At the r²SCAN+rVV10 level, the reaction Ga-O-H* + SiH(NMe2)3 → Ga-O-SiH(NMe2)2* + HNMe2 (next cycle's ligand exchange; following O-H* + GaMe3 → O-GaMe2* + CH4 and then O-GaMe2* + H2O → O-GaMe(OH)* + CH4 and then O-GaMe(OH)* + H2O → O-Ga(OH)2* + CH4; the grafted Ga is bonded to one O and one OH of the surface) on α-cristobalite SiO2(101) slab with 4.9 single Si–OH groups per square nanometer of surface (computational cell spanning 1.63 nm^2) (remark: the starting surface has a lower form) shows a saddle-point distance R(H···N) of the bond formed in the reaction of 1.05 Å, a saddle-point distance R(Si···O) of the bond formed in the reaction of 2.57 Å, a saddle-point distance R(O···H) of the bond broken in the reaction of 1.74 Å and a saddle-point distance R(Si···N) of the bond broken in the reaction of 1.85 Å.